Within PBEsol ΔSCF on HSE06 geometries, an O atom (bonded to 3 Hf at 1.98 to 2.15 Å; 6.2 Å into the amorphous HfO2 from the interface) in a stack of HfO2-on-germanium system with (001) substrate orientation (remark: atoms' shifts narrowly missed their lab check; one small model of the interface) is found to have an O 1s core-electron binding energy shift (ΔCEBE), with the a-HfO2 interior average set to zero of -0.03 eV, a ΔEB(O 1s, initial state) relative to the amorphous HfO2 interior mean of -0.13 eV and a total minus initial-state O 1s core-level shift (both relative to the mean line inside the amorphous HfO2) of 0.10 eV.